Simulation summary

SnPbSi₂Te₆ (space group P312, #149) / LDA / density of states within about 0.2 eV of the Fermi level 0.391 states/eV per atom